r2SCAN+rVV10 run on CuZn2AlSe4 in No. 82 finished: cell volume per atom = 22 A^3/atom
HSE06 (on a learned potential's structures, which DFT didn't relax again where its forces were small, with any size correction from that potential's own relaxations, and in HSE06's lattice) run on La2NiCoO6 in No. 148 finished: activation energy for oxygen migration by the vacancy mechanism along the most favourable path, calculated with HSE06 = 0.94 eV
the study of doping limits (r2SCAN+rVV10, against HSE06's band edges) run on Rb3BiBr6 in No. 62 finished: n-type doping limit (E_CBM − E_F) = 1.54 eV, p-type doping limit relative to the valence band maximum = 0.09 eV
r2SCAN+rVV10 run on BaIrAs in No. 198 finished: net magnetic moment μ = 0.0 Bohr magnetons per atom
DFT-r2SCAN run on BaAu2 in P6/mmm finished: ΔH_f = -0.8 eV atom⁻¹
DFT-r2SCAN run on K2ZnSiO4 in No. 29 finished: net magnetic moment μ = 0.0 Bohr magnetons per atom
r2SCAN+rVV10 run on Sr2PH in P21/c finished: net magnetic moment μ = 0.0 Bohr magnetons per atom
r2SCAN+D4 run on AgTa2F12(001) surface in No. 2 finished: E_surf = 0.1 J m⁻²
r2SCAN+rVV10 run on PdIn2 in No. 225 finished: mass per unit volume = 8.64 g/cm³, energy above the convex hull of competing phases = 19 meV atom⁻¹, cohesive energy = 3.70 eV atom⁻¹, Fermi-level density of states = 0.36 per eV per atom
DFT-r2SCAN run on fcc nickel finished: max. atomic moment = 0.81 μ_B, magnetisation μ_0M = 0.82 T, modulus of the electron spin polarization P(E_F) = 76 %; vs expt.: ordered moment = 0.6 μB (fcc, for Ni, 0 K, neutron diffraction), saturation magnetisation = 0.609 T (300 K)
DFT-r2SCAN run on MoZn5(131) surface in No. 65 finished: work function = 4.5 eV
DFT-r2SCAN run on AgHf8Zr7O32 in No. 1 finished: cell volume per atom = 11 A^3/atom